Computed values

TaGeTe$_{4}$ [Cmc2$_{1}$], 2D sheet, 1L
functional: r2SCAN
E$_{vac}$ − E$_{F}$: 4.50 eV

(001) MgRh$_{2}$Si surface [Cmcm], d$_{slab}$ = 14.0 Å
functional: PBEsol
E$_{vac}$ − E$_{F}$: 4.16 eV

(001) AgInSn$_{3}$ surface [C2/m], d$_{slab}$ = 17.4 Å
functional: r2SCAN+SOC
E$_{vac}$ − E$_{F}$: 4.15 eV

(10$\bar{1}$0) La$_{6}$In$_{2}$Al surface [P$\bar{6}$2m], d$_{slab}$ = 7.3 Å
functional: HSE06
E$_{vac}$ − E$_{F}$: 2.97 eV

(110) Ti$_{4}$TaAl$_{5}$ surface [P2/m], d$_{slab}$ = 5.2 Å
functional: PBEsol
E$_{vac}$ − E$_{F}$: 3.81 eV

(10$\bar{1}$1) In$_{8}$GaSn$_{6}$ surface [R$\bar{3}$], d$_{slab}$ = 13.6 Å
functional: PBEsol
E$_{vac}$ − E$_{F}$: 4.02 eV

(010) Al$_{3}$B$_{2}$P$_{4}$As surface [Cm], d$_{slab}$ = 5.3 Å
functional: PBEsol+D3(BJ)
E$_{vac}$ − E$_{F}$: 5.28 eV

(100) CoNi$_{4}$ surface [I4/m], d$_{slab}$ = 8.2 Å
functional: PBEsol
E$_{vac}$ − E$_{F}$: 4.71 eV